First-principles data

Task: estimate the PBE result for Hf5CN4 (I4/m).
Answer: formation energy -1.62 eV/atom

Q: What does PET-MAD-S 1.6 (machine-learned potential) give for In8SbPAs6 (Cm)?
A: The shear modulus (Hill average) is 23.67 GPa, the Young's modulus (Hill average) is 62.05 GPa, the highest zone-centre vibration of the computed cell is 292.9 cm⁻¹, the energy of mixing from In4PAs3 and In4SbAs3 in the Cm structure is 4.846 meV/atom, the Poisson's ratio (Hill average) is 0.311 and the Vickers hardness (empirical estimate) is 3.574 GPa.

Task: estimate the HSE06@PBE result for a sheet of BiSbTe3 (R3m) (2 layers).
Answer: computed band gap 0.69 eV

Task: estimate the LDA result for a (101) film of CoSn2 (about 8 Å thick, with Si for the outermost Sn).
Answer: density of states within about 0.2 eV of the Fermi level 0.717 states/eV per atom

Q: What does r2SCAN+D3(BJ) give for ordered AlTe0.5Se0.5 (P63mc)?
A: The lattice constant a is 3.913 Å and the lattice constant c is 16.96 Å.

Task: estimate the PBEsol result for the (001) surface of rock-salt VC (Fm-3m) (22.6 Å film).
Answer: work function 4.32 eV
As measured, VC (Fm-3m) has a work function of 3.85 eV (298 K).

Q: What does AM05 give for the Al_{Mg} defect in Mg4SnSiO8 (F-43m) (1/8 substitution) (remark: doubtful: it includes the strain energy of another functional's geometry)?
A: The substitution energy is 0.90 eV.

Task: estimate the HSE06@PBE result for the (001) facet of scheelite-type zirconium orthogermanate (10.7 Å thin film).
Answer: computed band gap 5.55 eV